{"formula": "6-cation-layer rutile (P42/mnm) TiO2(110) slab in vacuum", "case": "2×1 supercell, non-passivated, 2 N_O and 1 V_O in each 38 Å² cell, dopants placed in the second cation layer", "xc": "LDA on r2SCAN+rVV10 geometries", "remark": "the same calculation in r2SCAN+rVV10 missed its lab check", "segregation energy relative to dopants at the film center (negative when segregation is favored) [eV per N]": 0.043}
{"formula": "a free-standing (101) film of 6 cation layers cut from tetragonal (P42/nmc) Hf0.5Zr0.5O2", "case": "indexed on a 3.6 × 3.6 × 5.2 Å cell, Hf and Zr in alternate planes, with 2 H2O taken up on each face, doped with 2 N for O and 1 O vacancy per 45 Å² cell, dopants in the second cation layer at the face with the higher vacuum level before doping", "xc": "one-shot HSE06 on r2SCAN+rVV10 orbitals and geometries", "remark": "the same calculation in r2SCAN+rVV10 missed its lab check; includes a lasting rearrangement of the host", "segregation energy relative to dopants at the film center (negative when segregation is favored) [eV per N]": -0.056}